rhombohedral LaCdPO (R-3m) by HSE06 -> energy of formation -1.9 eV/atom